Computed values

## COS on H-precovered Ru(0001) at one monolayer, H in fcc hollows, coverage 0.99 per nm², intact
r2SCAN+rVV10 results
remark: partly dissociated, with a bond stretched by over 18%; at best metastable, as a reacted form is lower in r2SCAN+rVV10
net Bader charge on the adsorbate: -0.42 e
work function change on adsorption: 0.34 eV

## Hf(OEt)4 adsorbed on Mo(110), with half a layer of O in threefold hollows (2×1), coverage 0.55 per nm², intact
r2SCAN+rVV10 results
net Bader charge on the adsorbate: 0.14 e
work function change on adsorption: -0.78 eV